DFT results

Mg5CdPt4Au2 in I4/mmm, pressure: 15 GPa by r2SCAN meta-GGA => change in volume -9.285 %
KAgZrF6 in P312, pressure: 5 GPa by r2SCAN meta-GGA => change in volume -15.19 %